Computed values

When Li2BaSrP2 [P-3m1] is calculated with SevenNet-l3i5 (machine-learned potential), the volume is 24.0 Å³ per atom.

When Pb2CdSn2S5 [R-3m] (+1.5% biaxial strain in the (0001) plane, other dimensions held) is calculated with r2SCANh, the calculated band gap is 0.86 eV.

When trigonal GaNaSTe [P-3m1] is calculated with HSE06+D3(BJ), the density of states within about 0.2 eV of the Fermi level is 0.500 states/eV per atom.

When tetragonal SnSi2 [I-4m2] ((001)-plane biaxial strain: +1%) is calculated with PBEsol (remark: doubtful: the gap is so narrow that the bands may be crossed or inverted), the calculated band gap is 0.13 eV.